Simulation summary

| Crystal | Symmetry | Functional | Remark | Energy of mixing from HfTi2Fe3Rh3Ga3 and HfTi2Fe3Ir3Ga3 in the Imm2 structure [meV/atom] |
|---|---|---|---|---|
| HfTi2Fe3IrRh2Ga3 | Cm | LDA | doubtful: it includes the strain energy of another functional's geometry | -1.193 |